Simulation summary

Compound  Space group  Functional  Remark  ΔH_mix relative to InVO4 (Cmcm) and AlVO4 (Cmcm) [meV/atom]
ordered Al0.5In0.5VO4  C2/m  HSE06  doubtful: it includes the strain energy of another functional's geometry  -3.271